Q: What does r2SCAN meta-GGA give for Ir interstitial in a-Hf2Si2O5N2 (net charge +2, Fermi energy at midgap, cell average over ground-state sites) (remark: not checked against measurements; a learned potential made the glass)?
A: The incorporation energy with respect to bulk Ir is 3.98 eV and the insertion energy relative to an isolated Ir atom is -3.13 eV.

Q: What does HSE06 + one-dimensional multiphonon theory give for a native C interstitial in beta-carborundum (total spin moment of 0 μB in the +2 charge state and 1 μB in the +1 charge state) (remark: from an extrapolated curve; other routes probably dominate; such values missed their lab check badly, and real capture can be far faster)?
A: The electron capture cross section by direct multiphonon emission at room temperature for the defect in charge state +2 is 5.5e-19 cm², the electron capture cross section by direct multiphonon emission at 150 K for the defect in charge state +2 is 8.1e-19 cm², the electron capture cross section by direct multiphonon emission at 450 K for the defect in charge state +2 is 5.5e-19 cm², the electron capture coefficient C_n at room temperature by direct multiphonon capture, initial charge state +2 is 1.1e-11 cm³/s and the thermal activation energy of σ_n near 300 K, electron capture at q = +2 is -0.01 eV.

Q: What does DD-PBE0 on HSE06 geometries give for N on O's site next to N on O's site in anatase TiO2 (I41/amd) (charge +1, spin 1/2, about Cs symmetry, nucleus: Ti with 5 O at 1.93 to 2.01 Å and 1 N at 2.05 Å, 2.05 Å from the atom with the most spin) (remark: not checked against measurements; this charge is never the stable one)?
A: The e²qQ/h of ⁴⁷Ti is 15.0 MHz.

Q: What does r2SCAN+rVV10 give for the band of the umbrella of CH3 bonded to C (mixed with the antisymmetric deformation of CH3 bonded to C; the lower in wavenumber of 2 such; one mode per cell) at the reacting site before the step Et* + H* → C2H6 (earlier: C2H6 dissociates at a bond to H) on bare Mo(110) (1.1 nm² cell) (remark: not checked against measurements)?
A: The surface-normal component of the infrared intensity per cell is 3.4 km/mol.

Q: What does DFT (PBEsol) give for a random distribution of Ti on the Si sublattice of titanium monosilicide (Pnma, orthorhombic) (12.0 per 100 lattice sites, i.e. 24% of the Si sublattice, ferromagnetic initialization) (remark: the lattice partly rebuilt itself on relaxing; a cell changed shape, which a film might not allow; relaxed without spin)?
A: The mean absolute local magnetic moment is 0.00 Bohr magnetons and the largest local magnetic moment magnitude is 0.03 Bohr magnetons.

Task: estimate the r2SCAN meta-GGA result for Ti (P63/mmc).
Answer: bulk density of states at the Fermi energy 0.801 states/(eV atom)

Q: What does BEEF-vdW on rev-vdW-DF2 geometries give for an ordered monolayer of the amine C8H19N (R-NH2 → RNH2*, R = octyl) on adsorbate-free MgO(100) (remark: this kind of calculation missed its lab check)?
A: The molecular areal density of lowest energy per molecule (candidates 3.25, 3.79 and 4.55) is 3.25 molecules/nm².

Q: What does HSE06-D3//r2SCAN+rVV10 give for atomic N adsorbed on α-cristobalite SiO2(101) with 4.9 Cl per nm² (coverage 0.61 per nm², reacted: NCl (with Cl from the surface, on Si)) (remark: not checked against measurements; other products may be lower)?
A: The adsorption energy of the reacted state relative to the gas-phase molecule (negative if exothermic) is -1.48 eV.

Q: What does r2SCAN meta-GGA give for a N–Al defect pair (N_O–Al_In) in bixbyite diindium trioxide (charge +2, C1 symmetry, local vibrational mode: the 3rd highest of 3 found about its light atoms, in a phonon gap) (remark: its lab check passed, but had no case like this)?
A: The isotopic shift in harmonic frequency on replacing the defect's ¹⁴N with ¹⁵N is -0.9 cm^-1.

Q: What does HSE06 hybrid DFT give for a vacancy–Si defect pair (V_Ga–Si_Ga) in gallium mononitride (total spin moment of 2 μB in the 0 charge state and 1 μB in the -1 charge state) (remark: the spin is unsure; such energies were too low in their lab check)?
A: The vertical emission energy for radiative electron capture at charge state 0 is 1.17 eV, the vertical photoionization energy for electron emission from charge state -1 is 2.25 eV, the E_em^vert (h⁺ capture, initial q = -1) is 0.96 eV and the vertical absorption energy for exciting a valence band electron to the defect at charge 0 is 2.05 eV.

Task: estimate the HSE06 ΔSCF on r2SCAN geometries result for a Cl–Ca defect pair (Cl_O–Ca_Al) in corundum (aluminum(III) oxide) (charge 0, atom: Al with 5 O at 1.78 to 2.01 Å and 1 Cl at 2.13 Å, 2.1 Å from the defect) (remark: such values missed their lab check, which had only other elements).
Answer: Al 2p XPS chemical shift relative to the defect-free host 0.05 eV

Q: What does r2SCAN meta-GGA give for a Ga atom (bonded to 4 O at 1.83 to 1.84 Å) in non-crystalline In–Ga–Zn oxide with [In]:[Ga]:[Zn] = 1:2:1 (defect-free, melt-quenched sample 8) (remark: such values missed their lab check; a learned potential made the glass; the sign means little, as η is near 1)?
A: The gallium-71 quadrupolar coupling C_Q is -3.4 MHz and the η (EFG) is 0.98.

Task: estimate the RPBE result for a Ge dangling bond back-bonded to three Ge atoms near the GeO2/Ge(001) interface (0.9 Å into the Ge from interface 1, total charge 0, reaction: Ge-Cl + H2O → Ge-OH + HCl) (remark: one path at one site in one model; the products have a lower arrangement; not checked against measurements).
Answer: final-state energy relative to the isolated neutral passivated site and gas-phase H2O 1.15 eV

Q: What does r2SCAN+rVV10 give for wurtzite-type GaN with beryllium substituted on 25% and silicon on 25% of the cation sites (no applied stress, one quasirandom Ga24Be12Si12N48 supercell, single-domain homogeneous reversal by way of the h-BN-type structure)?
A: The V‡ per cation site is 19.82 Å³, the c/a at the transition state is 1.522 and the theoretical band gap E_g (at the transition state) is 1.83 eV.

Q: What does r2SCAN+rVV10 give for the etch step SOCl2(g) → Cl (on 1 Ni) + SOCl (on 2 Ni and 1 O), with the surface's Ni-O parted (SOCl2 breaking its S-Cl bond) on clean NiO(100) slab (surface area of 1.38 nm² per cell) (remark: no Hubbard U)?
A: The zero-point energy correction to the reaction energy, from separated reactants to product is 0.03 eV.

Task: estimate the HSE06 hybrid DFT result for a vacancy–Li defect pair (V_O–Li_Ga) in beta-gallium sesquioxide (C2/m, monoclinic) (O site with 3 Ga neighbours at a mean 1.91 Å and Ga site with 6 O neighbours at a mean 2.00 Å, magnetic moment 1 μ_B at q = -1 and 0 μ_B at q = -2, metastable configuration at q = -2) (remark: one charge is never the lowest (negative U); such energies were too low in their lab check).
Answer: vertical photoionization energy for electron emission from charge state -2 2.55 eV

Task: estimate the ωB97M-V//r2SCAN+rVV10 result for the reaction YH* + F* + SiH4(g) → YH2* + SiH3F(g) at a top Y atom (originally bonded to 3 O and 3 F) on fluorinated bixbyite Y2O3(111) with 3.1 F/nm² (surface area of 1.94 nm² per cell) (remark: not checked against measurements).
Answer: ΔE_rxn for the ligand-uptake step 1.28 eV

Q: What does r2SCAN+rVV10 give for MoTe2 (2H polytype, P63/mmc) containing 5.4×10²⁰ Hf atoms per cm³ on 4.17% of its Mo lattice sites (bulk layered crystal, periodic array of neutral dopants, at the undoped r2SCAN+rVV10 lattice, site symmetry mm2) (remark: not checked against measurements; another form is close in energy, and other methods may prefer it)?
A: The mean bond distance between the hafnium atom and its first neighbours is 2.822 Å, the smallest interatomic separation between Hf and its nearest neighbors (NN) is 2.814 Å, the largest distance from Hf to a nearest neighbor is 2.838 Å, the Hf off-center displacement is 0.04 Å, the mag. moment/dopant is 1.98 Bohr magnetons and the avg. NN bond length of the replaced host atom (undoped) is 2.722 Å.

Q: What does RPBE on r2SCAN geometries give for Fe solute in hafnium diboride (P6/mmm, hexagonal) (rich limits from the elemental reference phases or the onset of spontaneous vacancy formation, neglecting secondary compound phases) (remark: the same calculation in r2SCAN missed its lab check; may not be converged with the cell's size; this route is in doubt)?
A: The equilibrium activation energy for diffusion by the Hf vacancy mechanism, relative to its most stable site (Hf-rich limit) is 10.36 eV and the B-rich equilibrium activation enthalpy of diffusion via V_Hf, with its most stable site as the zero of energy is 6.23 eV.

Q: What does HSE06 hybrid DFT give for a Lu–F defect pair (Lu_Hf–F_O) in m-hafnium(IV) oxide (3-fold Hf-coordinated O site, mean distance 2.08 Å, total magnetic moment 1 μB for q = +1 and 0 μB for q = 0)?
A: The mass-weighted lattice relaxation ΔQ between the +1 and 0 charge states is 3.26 amu^½ Å and the max. atomic displacement, +1/0 is 0.17 Å.

Task: estimate the PBEsol (partly with r2SCAN force constants) + T-matrix and Boltzmann transport result for a Fe dopant on a Si site in zinc-blende GeSi (ordered structure, charge state -2, 4 unpaired electrons, free-carrier scattering neglected, defect concentration 1 × 10²⁰ cm⁻³) (remark: the same calculation in r2SCAN missed its lab check on dopants that give free carriers; leaves out scattering by the defect's spin or reorientation; the real, disordered material conducts heat much less well; sensitive to a small gap between the defect's levels).
Answer: relative reduction in κ_ph (300 K) 63 % and defect-induced thermal resistivity at room temperature 16 m K/kW

Q: What does transition-state theory with Eckart tunneling on ωB97M-V//ωB97X-D3(BJ) give for the gas-phase oxidative addition of HF to RhCl(CO)2 to form RhHClF(CO)2 (remark: this method missed its lab check on rates; may be far slower at low pressure)?
A: The common logarithm of the limiting high-pressure reaction probability per collision at 100 °C is -12.3, the common logarithm of the limiting high-pressure reaction probability per collision at 200 °C is -10.5, the common logarithm of the limiting high-pressure reaction probability per collision at 300 °C is -9.4 and the common logarithm of the limiting high-pressure reaction probability per collision at 400 °C is -8.5.

Q: What does ωB97M-V//r2SCAN+rVV10 give for the ligand transfer Cl* + CF3COOH → CF3COO* + HCl, which hands CF3COO to a top Mg atom (originally bonded to 5 Cl) on MgCl2(10-14) surface (surface area of 1.56 nm² per cell) (remark: r2SCAN+rVV10 missed its lab check on barriers; a lower path may exist)?
A: The forward activation barrier starting from the adsorbed reactant is 0.70 eV, the apparent activation barrier relative to the separated reactants is -0.30 eV, the reverse activation barrier relative to the adsorbed products is 0.20 eV and the highest overall barrier between any state and a later state, with the desorption step counted is 0.92 eV.

Q: What does DFT (PBEsol) give for chemical (antisite) disorder in zirconium trialuminide (Pm-3m, cubic) (long-range atomic order 0.00, ordered limit 1, random limit 0) (remark: the lattice partly rebuilt itself on relaxing; a cell changed shape, which a film might not allow)?
A: The g(E_F), electronic density of states per atom at the Fermi level is 0.49 states/(eV atom) and the energy per atom relative to the perfect crystal is 0.244 eV/atom.

Q: What does a mean-field microkinetic model on RPBE//rev-vdW-DF2 (worse than guessing on published processes) give for thermal ALD, film: Ti5Si3, starting surface: Ti5Si3(0001), mixed Si/Ti termination, pulse sequence: TiI4, SiH4 (doses: 10 Pa for 2 s then 100 Pa for 10 s, with 5 s purges) (remark: this model missed its lab check; a dose's limit may be the assumed depth at some temperatures)?
A: The ALD process window, max. temperature (50–400 °C scanned) is 225 °C.

Q: What does r2SCAN+rVV10 give for the reaction O-ZnCl* + H2O → O-Zn(OH)* + HCl (co-reactant's ligand exchange; following O-H* + ZnCl2 → O-ZnCl* + HCl; the grafted Zn is bonded to one O and one OH of the surface) on hydroxylated rutile SnO2(110), with 4.7 terminal OH and 4.7 bridging OH per nm² (1.29 nm² cell) (remark: this method missed its lab check on barriers; a lower path may exist; no saddle was found; other bonds change too; sensitive to the slab's thickness)?
A: The surface reaction barrier from the adsorbed reactant, E_act is 1.96 eV.

Q: What does r2SCAN meta-GGA give for I bound to the Si vacancy in nickel monosilicide (Pnma, orthorhombic) (I adjacent to 6 Ni and 3 Si)?
A: The I LVM energy (lowest of 3 modes, fixed host) is 19 meV, the intermediate ħω of the three localized I modes in a rigid host lattice is 22 meV and the highest vibrational mode energy ħω of I (host atoms fixed) is 22 meV.

Task: estimate the RPBE result for diffusion of the pair of substitutional P and a vacancy on Al sites along the Σ3 (112)[1-10] symmetric tilt grain boundary in CsCl-type RhAl (remark: not checked against measurements).
Answer: energy of the defect at the boundary minus that of the same defect in bulk RhAl -0.34 eV

Task: estimate the PBE0-D3(BJ)/SMD//B3LYP-D4 with no outer waters result for the aqueous conversion of [Ta(C5H9NO2)(OH)5] (octahedral, singlet, ligand bound by 1 carboxyl O, protonated at amine N) to [TaO(C5H9NO2)(OH)3(H2O)] (octahedral, singlet, ligand bound by 1 carboxyl O, protonated at amine N) (balanced by liquid water; ligand, in any protonation state: L-prolinate) (remark: not checked against measurements).
Answer: standard Gibbs energy change (ΔG°, 25 °C) -1.4 kJ/mol

Task: estimate the HISS result for oxygen vacancy (V_O) in the vicinity of the Al2O3/Ge(001) interface (depth 0.6 Å in the amorphous Al2O3 from interface 2, the bottom (001) face of Ge against Al2O3, site with 1 Al + 2 Ge neighbours) (remark: one site in one model; one charge is only metastable; the same calculation in HSE06 missed its lab check).
Answer: 0/-1 trap level above the germanium valence band edge 1.84 eV

Q: What does HSE06 on r2SCAN+rVV10 geometries give for non-centrosymmetric orthorhombic HfO2 (Pca2_1) with a cation-site La fraction of 12.5%, a compensating O-site vacancy fraction of 3.12% and the dopants filling neighbouring cation sheets one at a time perpendicular to the a direction (homogeneous switching via polar/spacer layer exchange, stress-free Hf28La4O62 cell)?
A: The theoretical band gap E_g (at the transition state) is 5.50 eV.

Task: estimate the DFT (PBEsol) result for the Σ5 (210)[001] symmetric tilt coincidence-site-lattice boundary in CsCl-type NiAl with P occupying the Al site (0.73 nm² per solute atom) (remark: not checked against measurements).
Answer: Rice-Wang change in cleavage work per impurity atom (negative when embrittling), impurity at its minimum-energy site on either cleaved surface -0.85 eV